Calculated properties

With v2-sregTM, we obtain for a (101) slab of tetragonal Al1 Mg4 Pt5 in P4/mmm, #123 (8.6-Å-thick slab) an electronic density of states near the Fermi level (within about 0.2 eV) of 0.309 states/eV per atom.

With r2SCAN+SOC, we obtain for a (110) slab of tetragonal Hf2 Mg1 Zr1 in P4mm, #99 (8.8-Å-thick slab) an electronic density of states near the Fermi level (within about 0.2 eV) of 0.952 states/eV per atom.

Calculations on a (11-20) film of Si2 Ta1 Ti1 (film thickness ~7 Å, {110}-oriented with respect to the parent cubic axes, Ge in place of the outermost Si) with r2SCAN+rVV10 yield an electronic density of states near the Fermi level (within about 0.2 eV) of 0.591 states/eV per atom, a spin polarization ratio near the Fermi energy of 19.95 % and a largest atomic spin magnetic moment of 0.554 Bohr magnetons.

With GGA-PBEsol, we obtain for a (112̄0) slab of trigonal Al3 Cu3 Ir2 in P3m1, #156 (4.2-Å-thick slab) an electronic density of states near the Fermi level (within about 0.2 eV) of 0.516 states/eV per atom.

With DFT-LDA, we obtain for a (101̄0) slab of hexagonal chromium monogermanide in P6/mmm, #191 (18.6-Å-thick slab) an electronic density of states near the Fermi level (within about 0.2 eV) of 0.857 states/eV per atom.

Calculations on the (110) surface of La3Cu2Zn in P4/mmm (5.1 Å film) with HSE (remark: doubtful) yield an electronic density of states near the Fermi level (within about 0.2 eV) of 0.902 states/eV per atom.

With r2SCAN+D3(BJ)-ATM, we obtain for a (010) slab of orthorhombic In4 La1 Pd2 Y1 in Amm2, #38 (6.8-Å-thick slab) an electronic density of states near the Fermi level (within about 0.2 eV) of 0.666 states/eV per atom.

With r²SCAN, we obtain for rhombohedral Ir1 Mg4 Rh3 in R3̄m, #166 an electronic density of states near the Fermi level (within about 0.2 eV) of 0.592 states/eV per atom.

With GGA-PBEsol, we obtain for ZrNb2N in P4/nmm an electronic density of states near the Fermi level (within about 0.2 eV) of 0.740 states/eV per atom.

With GGA-PBEsol, we obtain for hexagonal Ag1 Mg3 Y3 Zn2 in P6̄2m, #189 an electronic density of states near the Fermi level (within about 0.2 eV) of 0.909 states/eV per atom, a G_Hill of 26.71 GPa, a modulus of elasticity (Hill average) of 69.96 GPa, a stiffness matrix element C11 of 93.00 GPa, a stiffness matrix element C12 of 35.44 GPa and a stiffness matrix element C13 of 55.98 GPa.

With GGA-PBEsol, we obtain for a (112̄0) slab of rhombohedral Co2 Fe1 Ni2 in R3m, #160 (7.4-Å-thick slab) an electronic density of states near the Fermi level (within about 0.2 eV) of 1.278 states/eV per atom, a spin polarization ratio near the Fermi energy of -70.84 % and a largest atomic spin magnetic moment of 2.920 Bohr magnetons.

Calculations on a (101̄0) slab of trigonal Cr1 N1 Ta1 in P31m, #157 (13.1-Å-thick slab) with HSE yield an electronic density of states near the Fermi level (within about 0.2 eV) of 0.254 states/eV per atom, a spin polarization ratio near the Fermi energy of 10.22 % and a largest atomic spin magnetic moment of 2.780 Bohr magnetons.